Calculated properties

Task: estimate the r2SCAN result for an oxygen vacancy neighboring a germanium-on-yttrium substitution in bixbyite Y2O3 (defect charge +3, Y site with CN = 6, host d(Y–O) = 2.25–2.33 Å) (remark: such values missed their lab check, which had only other elements).
Answer: initial-state ΔEB(Y 3d) w.r.t. perfect crystal (avg. of 2 atoms at r = 2.9 Å from defect center, lower-valued of 2 site types at this r) 1.10 eV, initial-state Y 3d core-level binding energy shift relative to the pristine crystal for an atom 2.9 Å from the defect center (higher value of 2 inequivalent site types at that distance) 1.22 eV and Y 3d binding energy shift relative to defect-free bulk in the initial-state approximation (single atom 4.6 Å from the defect centre) 0.51 eV